Mo3Te4Se2 (space group #187) by r2SCAN+rVV10 => theoretical density 7.15 g cm⁻³
TlSrTeI (space group R3m) by r2SCAN+rVV10 => enthalpy of formation -1.35 eV per atom